{"formula": "Be + Au system (two neutral atoms in free space)", "case": "lowest electronic state found, head-on collision, by centre-of-mass energy", "xc": "scalar-relativistic ωB97M-V", "remark": "not checked against measurements", "classical turning point at 1 eV [Å]": 1.558, "classical turning point at 3 eV [Å]": 1.461, "classical turning point at 10 eV [Å]": 1.278, "classical turning point at 30 eV [Å]": 1.063, "classical turning point at 100 eV [Å]": 0.818, "classical turning point at 300 eV [Å]": 0.597}
{"formula": "gaseous YCl2Br⁻", "case": "doublet, anion of: bromodichloroyttrium", "xc": "ωB97X-D3(BJ)", "centre-to-ligand Y–Cl distance [Å]": 2.506, "Y–Br distance [Å]": 2.663, "Br-Y-Cl bond angle [degrees]": 116, "angle between two Y–Cl bonds [degrees]": 115}
{"formula": "ZnO in the flat-layer P6_3/mmc-type hexagonal structure (planarity imposed), 4.17% of cation sites occupied by Sr", "case": "stress-free, one quasi-random Zn46Sr2O48 cell", "xc": "DFT-LDA", "remark": "not checked against measurements", "relative energy with respect to the wurtzite phase [meV per formula unit]": 129.3}
{"formula": "amorphous Ga-Zn oxide (Ga:Zn = 1:1)", "case": "O atom (neighbours Ga at 1.86 Å (which has 4 O), Ga at 1.88 Å (4 O), Zn at 2.12 Å (5 O); H at 2.27 Å; 2.27 Å from the defect) at interstitial H (charge 0; as H on metal; nearest metals Zn at 1.8 Å, Zn at 1.9 Å, Ga at 2.5 Å, Ga at 3.2 Å and Zn at 3.5 Å)", "xc": "HSE06 on r²SCAN geometries", "remark": "a learned potential made the glass; the structure isn't a minimum in HSE06; this form is never the stable one in HSE06", "¹⁷O a_iso [MHz]": -24.9, "¹⁷O hyperfine tensor eigenvalue closest to zero [MHz]": -8.9, "intermediate-magnitude ¹⁷O A-tensor principal component [MHz]": -9.3, "principal ¹⁷O hyperfine coupling constant of largest magnitude [MHz]": -56.4}
{"formula": "hydroxylated (010) face of beta-Ga2O3 bearing 5.8 terminal and 5.8 bridging OH groups per square nanometer", "case": "Ga atom (in C2H6Ga; bonded to 2 C, and to 2 O of the surface) of the adsorbed product of the step O-H* + GaMe3 → O-GaMe2* + CH4, coverage 0.73 per nm²", "xc": "r²SCAN ΔSCF on r²SCAN+rVV10 geometries", "remark": "its lab check passed, but had no case like this; the product may have lower forms", "Ga 2p3/2 core-level shift with respect to the substrate line [eV]": -0.27, "initial-state term of ΔEB(Ga 2p3/2) relative to the substrate line [eV]": -0.11, "screening component of the substrate-referenced gallium 2p3/2 binding-energy shift [eV]": -0.16}
{"formula": "the first intermediate in the aqueous cleavage of the Si-N bond of SiH2(NH2)-NHSiH3 (a cluster model of hydrogen-rich nitride or polysilazane) by water", "case": "3 further explicit waters, in pure water, associative path; at this point: adduct", "xc": "B3LYP-D4/C-PCM", "Si-N bond distance (bond to the leaving group) [Å]": 1.755, "Si–O distance to the incoming group [Å]": 1.759, "new bond–leaving group bond angle [degrees]": 95}
{"formula": "amorphous Al2O3 on β-Ga2O3(-201)", "case": "O atom (bonded to 3 Al at 1.76 to 1.93 Å; 5.0 Å into the amorphous Al2O3 from the interface) in a stack", "xc": "r²SCAN ΔSCF on HSE06 geometries", "remark": "atoms' shifts narrowly missed their lab check; one small model of the interface; the glass has partly ordered; includes this model's interface dipole", "O 1s XPS chemical shift from the mean line in the interior of the β-Ga2O3 layer [eV]": 0.11}
{"formula": "initially bare Rh(100), after adsorbing 20.9 O per nm²", "case": "removal of one surface atom as Rh(g), 1.15 nm² cell", "xc": "r²SCAN+rVV10", "remark": "not checked against measurements; a rebuilt layer, which a real surface needn't reach; an upper bound; its electronic state is in doubt; r2SCAN+rVV10's magnetism here may be an artefact; this coverage is unstable against its neighbours, or a lower structure was missed", "removal energy at the easiest site found, with any ligands taken from the surface [eV]": 6.62}
{"formula": "TiN", "sg": "Fm-3m", "case": "vacancy-mediated migration of copper, on N's site, paired with a vacancy of N", "xc": "PBEsol on r²SCAN geometries", "remark": "the same calculation in r2SCAN missed its lab check", "activation energy of diffusion at a fixed vacancy concentration [eV]": 2.79}
{"formula": "single Ti adatom on a free-standing pristine GaSe monolayer", "case": "at the transition state for passing through", "xc": "r²SCAN+rVV10", "remark": "the highest hop lies on one face, not in the crossing", "distance from the sheet's mid-plane [Å]": 4.09, "Ti Bader charge [e]": 0.84, "Hirshfeld spin population of Ti, N↑ − N↓ [μ_B]": 2.69, "total magnetic moment [μ_B]": 4, "shortest Ti-Se distance [Å]": 2.68, "ΔE_def(sheet) [eV]": 0.40}
{"formula": "a-InGaZnO4 with OH coverage of 6.9 nm⁻²", "case": "C atom (in C11H24N3Zr; bonded to H, 2 C and Zr; one of 5 alike) of reacted ZrCp(NMe2)3 (turned into C11H24N3Zr (with H from the slab, on Ga and O)), coverage 0.86 per nm²", "xc": "r²SCAN on r²SCAN+rVV10 geometries", "remark": "one small patch, and a learned potential made the glass; the surface is metastable, as it has a lower form; other products may be lower", "Bader effective charge of carbon in the ground state [e]": -0.23, "Bader charge of C with the core hole (hole charge included) [e]": -1.29, "ΔN_Bader of the adsorbate (core-hole state minus ground state, overestimates charge transfer)": 0.12, "initial-state C 1s CLS range over like atoms (max − min) [eV]": 0.27}
{"formula": "amorphous SiO2 with 4.1 OH per nm²", "case": "reaction [C5H9O2]* + Mo(CO)6 → [C5H9O2]Mo(CO)5* + CO at a full inhibitor layer of pivalic acid (bound by tBuCOOH + OH* → C5H9O2* + H2O; 2.8 per nm²), 1.45 nm² cell, gas at 10 Pa", "xc": "transition-state theory on optB88-vdW//r²SCAN+rVV10", "remark": "not checked against measurements; one patch of a glass that a learned potential made; the slab has a lower form; with estimated vibrations", "base-10 logarithm of the per-site net rate in s⁻¹ at 150 °C, assuming no competing reactions": -7.9, "base-10 logarithm of the per-site net rate in s⁻¹ at 250 °C, assuming no competing reactions": -6.4, "base-10 logarithm of the per-site net rate in s⁻¹ at 350 °C, assuming no competing reactions": -5.3}